Calculated properties

amorphous HfO2 with 6.7 F per nm², surface Hf atom (bonded to 5 O and F, and to N of the adsorbate; 3.3 Å below the adsorbate-free surface's top heavy atom) beside intact adsorbed HfCp(NMe2)3, coverage 0.84 per nm²
functional: r2SCAN+rVV10
remark: one small patch, and a learned potential made the glass; the surface is metastable, as it has a lower form
d_min(Hf–O): 2.01 angstrom
longest Hf–O bond: 2.47 angstrom
hafnium–fluorine bond length: 2.08 angstrom
Hf–N(ads) bond length: 2.51 angstrom